Simulation summary

[HSE06] Ba4TeSI2 (space group P2/m): lowest zone-centre optic mode frequency (negative when imaginary) = 45.29 1/cm
[PBEsol+D3(BJ)] NaLiAgBi (space group F-43m): DOS near EF (about ±0.2 eV) = 0.035 states/eV per atom